crystal, space group, case, theory, remark, result
clean platinum (111) surface, -, "reaction RuCp2 → Ru(C5H5)* + C5H5* (dissociative adsorption), 1.07 nm² cell", rev-vdW-DF2//r²SCAN+rVV10, not checked against measurements; its electronic state is in doubt, "E(product) − E(separated reactants) -2.13 eV; E(product, best site found) − E(separated reactants) -2.24 eV"
the aqueous cleavage of the Si-Si bond of SiH2(OH)-SiH2SiH3 (a cluster model of silicon) by water, -, "3 further explicit waters, in pure water, direct path with no adduct", PBE0-D3(BJ)/SMD//B3LYP-D4, this method missed its lab check, "Gibbs free energy of the reactant complex relative to the separated reactants at 25 °C 10.1 kJ/mol; Gibbs energy change ΔG at 25 °C on going from the separate reactants to the first transition state (in which Si–O forms, Si–Si breaks and H is transferred) 91.4 kJ/mol; relative Gibbs energy ΔG of the intermediate (bond cleaved, incoming group bound to the central atom, 25 °C, separated reactants as zero) 66.2 kJ/mol; ΔG(TS2, 2 H transfers) vs. separated reactants at 25 °C 67.1 kJ/mol; ΔGPC relative to isolated reactants (T = 25 °C) -65.4 kJ/mol"
ZnEt2 adsorbed on amorphous Al2O3 with 7.2 OH per nm², -, "coverage 0.45 per nm², intact", r²SCAN+rVV10, "not checked against measurements; one small patch, and a learned potential made the glass; the surface is metastable, as it has a lower form; at best metastable, as a reacted form is lower in r2SCAN+rVV10", ΔE_ads (negative means binding) -1.10 eV
Al3Li, Pm-3m, missing Li atom (VLi), r²SCAN + transition-state theory with r²SCAN vibrations, this method missed its lab check on diffusion in compounds; a lower path may exist, "log10 Dd (Dd in cm²/s, diffusivity of the defect itself, T = 300 °C) -12.3"
solid Ga3(CH4N)3H6 (CH4N has SMILES C[NH-]), -, "molecular crystal, space group Pna21, 4 formula units per primitive cell", rev-vdW-DF2, -, ⟨Ga–N⟩ 2.003 Å; shortest intermolecular H···H distance 1.86 Å; shortest non-bonded N...H distance between molecules 2.78 Å; shortest non-bonded C...H distance between molecules 3.11 Å; shortest intermolecular Ga···Ga distance 4.33 Å
a regular Ga atom (as a self-trapping site) near the interface of amorphous SiO2 on amorphous InGaZnO4 (model 2), -, "4.2 Å into the amorphous InGaZnO4 from interface 1, at a site bonded to 4 O, Fermi level at the VBM of amorphous InGaZnO4", r²SCAN, one site in one model; not checked against measurements, "relative formation energy at q = 0, referenced to the neutral site as built 0.00 eV"
"amorphous Si2N2O functionalized with NH2 at 1.7/nm², OH at 3.4/nm² and NH at 3.4/nm²", -, "reaction N-H* + GeCl4 → N-GeCl3* + HCl, 1.18 nm² cell", r²SCAN+rVV10, this method missed its lab check on barriers; its edge-sharing tetrahedra may be unusually reactive; one patch of a glass that a learned potential made; the slab has a lower form, transition-state energy referenced to the reactants at infinite separation -0.03 eV
the gas-phase dissociative electron attachment e⁻ + WO(NH2)2 → WO(NH2)⁻ + NH2, -, -, B2GP-PLYP-D3(BJ)//ωB97X-D3(BJ), not checked against measurements; a ground state's spin is unsure, thermochemical threshold at 0 K 3.49 eV
Ta cluster (n = 4) deposited on α-cristobalite SiO2(101) with 4.9 Q³ (single) silanols per nm², -, lowest flat-lying form, r²SCAN+rVV10, may include a change of the surface itself, "shortest intracluster Ta–Ta distance 2.44 Å; shortest adsorbate–O(surface) distance 2.12 Å; net Bader charge of the cluster 1.11 e; ms of the cluster (Hirshfeld, net) 0.0 μ_B; cluster adhesion energy referenced to the unrelaxed gas-phase cluster in its supported shape (positive means bound) 3.55 eV"
gaseous ZnMe(SiCl3)⁺, -, "doublet, cation of: methyl(trichlorosilyl)zinc", ωB97X-D3(BJ), -, zero point energy (ZPE) 1.126 eV
a-InGaZnO4 at a low density of 5.24 g/cm³, -, "Ga atom (bonded to 4 O; 2.05 Å from the defect) at an O vacancy (charge +2; the missing O was bonded to 1 Ga and 3 Zn; nearest metals Zn at 1.8 Å, Ga at 2.0 Å, Zn at 2.8 Å, Zn at 2.8 Å and In at 3.5 Å)", r²SCAN, "not checked against measurements; a learned potential made the glass; includes a lasting rearrangement of the glass; without the cell's charged background, about 0.2 eV higher per unit of positive charge; with the core hole its sign may differ", initial-state Ga 1s core-level shift (CLS) from the mean Ga binding energy in the defect-free film 0.21 eV; initial-state ΔBE(Ga 1s) vs. the same atom without the defect -0.06 eV
amorphous In-Ga-Zn oxide (In:Ga:Zn = 2:1:2), -, "Zn atom (neighbours O at 1.90, 1.97 and 2.02 Å; nearest metal Zn at 2.73 Å; 1.57 Å from the defect) with the most spin in its sphere at an O vacancy (charge +1; the missing O was bonded to 1 In and 3 Zn; nearest metals Zn at 1.6 Å, Zn at 1.9 Å, In at 2.5 Å, Zn at 3.2 Å and Zn at 3.5 Å)", LAK on r²SCAN geometries, not checked against measurements; a learned potential made the glass; the isotropic part lacks core polarization; this form is never the stable one in HSE06, isotropic ⁶⁷Zn hyperfine coupling constant 321 MHz; smallest-magnitude principal value of the ⁶⁷Zn hyperfine tensor 308 MHz; ⁶⁷Zn HFC tensor principal value of intermediate magnitude 311 MHz; ⁶⁷Zn hyperfine principal value (largest in magnitude) 345 MHz
second transition state in the aqueous cleavage of the Si-O bond of Si(CH3)(OH)2-OSiH3 (a cluster model of a low-k organosilicate) by H2SO4, -, "3 further explicit waters, etchant at 1 mol/L, its parts already together, associative path; at this point: Si-O breaks and H transfer", ωB97M-V/SMD//B3LYP-D4, -, Wiberg bond order between the central Si and the leaving O 0.45; central Si atomic charge (IAO) 1.76 e; IAO-derived partial atomic charge on the O being displaced -0.92 e
amorphous 5:1:6 indium-gallium-zinc oxide, -, O atom (of those within 4 Å) whose 1s level changes most at an O vacancy holding one H (charge +1), r²SCAN ΔSCF, not checked against measurements; a learned potential made the glass; some sites include a lasting rearrangement of the glass, 1-sigma scatter of the oxygen 1s core-electron binding energy shift (ΔCEBE) across 12 sites 0.33 eV
bimolecular surface reaction of WOF4 and AlH3 adsorbates to AlH3F and WOF3 adsorbates on the (110) face of tungsten, -, -, RPBE//rev-vdW-DF2, -, Ea relative to separately adsorbed reactants 0.74 eV
reactant complex of the gas-phase abstraction Ni(acac)2 + OH → Ni(CH3C(O)CHC(CH2)O)(acac) + H2O, -, quartet; acac: acetylacetonate, ωB97X-D3(BJ), a ground state's spin is unsure, entropy change from the isolated reactants at 298 K and 1 bar -149.3 J/(mol K)
Al, Fm-3m, Zn substituting for Al at the (111) coherent twin boundary, r²SCAN (VASP), not checked against measurements, segregation energy at the site closest to the fault plane (negative = bound) -0.002 eV; segregation energy at the lowest-energy site near the fault (negative = bound) -0.007 eV
"AlH2(2,4-pentanedionate) on NiAl(110) with Al/Ni termination", -, acac: acetylacetonate, r²SCAN+rVV10//rev-vdW-DF2, the same calculation in rev-vdW-DF2 missed its lab check, "binding energy to the surface (negative if bound) -2.39 eV; formation energy (reference phases: Al(s), CH4(g), H2O(g), H2(g)) 2.53 eV"
an adlayer of NH3 on Al/Co-terminated CoAl(110), -, 0.91 nm² cell, r²SCAN+rVV10//rev-vdW-DF2, not checked against measurements; the slab's lower magnetic state isn't used, "adsorption energy per adsorbate averaged over the adlayer, 1.1 per square nanometre, negative if bound -1.12 eV; adsorption energy per adsorbate averaged over the adlayer, 2.2 per square nanometre, negative if bound -1.05 eV; adsorption energy per adsorbate averaged over the adlayer, 3.3 per square nanometre, negative if bound -0.92 eV; adsorption energy per adsorbate averaged over the adlayer, 4.4 per square nanometre, negative if bound -0.85 eV; adsorption energy per adsorbate averaged over the adlayer, 5.5 per square nanometre, negative if bound -0.75 eV; adsorption energy per adsorbate averaged over the adlayer, 6.6 per square nanometre, negative if bound -0.65 eV"
211 MAX phase V2AlC, -, r2SCAN structure, r²SCAN + Boltzmann transport with a constant mean free path, this method missed its lab check; a component's sign depends on the scattering that is assumed; so anisotropic that a polycrystal's value can lie far from the mean, "ordinary Hall coefficient for B ∥ a and ωcτ ≪ 1 at 295 K (RH < 0 for electrons) -0.853 ×10⁻¹⁰ m³/C; low-field ordinary Hall coeff. (295 K, B ∥ c, n-type negative) -0.327 ×10⁻¹⁰ m³/C; direction-averaged initial slope dρ_H/dB of the ordinary Hall resistivity at 295 K (negative if electron-like) -0.678 ×10⁻¹⁰ m³/C"
H-terminated Si(001)-(2×1) except at the reaction site, -, "reaction GeH3* → GeH* + H2(g) (elimination from an adsorbed fragment; the group's H leaves with one of its own H atoms) at the two atoms of one dimer (Ge-GeH3 and Ge-H), 2.36 nm² cell", transition-state theory on ωB97M-V//r²SCAN+rVV10 with a CCSD(T) cluster correction, not checked against measurements; a lower path may exist, base-10 logarithm of the barrier-crossing rate constant in s⁻¹ at 400 °C -1.0; base-10 logarithm of the barrier-crossing rate constant in s⁻¹ at 600 °C 2.3; base-10 logarithm of the barrier-crossing rate constant in s⁻¹ at 800 °C 4.4; base-10 logarithm of the barrier-crossing rate constant in s⁻¹ at 1000 °C 5.8
the reaction SiCl2I* → SiClI* + Cl* on Si-terminated tetragonal MoSi2(112), -, -, rev-vdW-DF2, the saddle has no imaginary mode on a rigid slab, stretched Cl-Si bond length in the TS geometry (bond breaking) 2.56 Å; net charge on the adsorbate at the saddle point (Bader partitioning) -0.62 e; zero-point vibrational energy correction to the forward reaction barrier -0.02 eV
adlayer of OH on the Si-terminated (011) surface of MnP-type RhSi (lattice parameters b < a < c), -, 1.58 nm² cell, r²SCAN+rVV10//rev-vdW-DF2, not checked against measurements; the surface itself rearranges; at best metastable in rev-vdW-DF2, "average formation energy per adsorbate at a coverage of 13.9 nm⁻², relative to gas-phase H2O and H2 -0.72 eV"
clean (10-10) surface of ruthenium, -, "reaction SiMe3(NMe2) → C5H14NSi* + H* (by C-H scission; SiMe3(NMe2) = (dimethylamino)trimethylsilane), 0.92 nm² cell", r²SCAN+rVV10, this method missed its lab check on barriers; r2SCAN+rVV10's magnetism here may be an artefact, surface reaction barrier starting from the adsorbed state 0.39 eV; transition-state energy referenced to the reactants at infinite separation -1.48 eV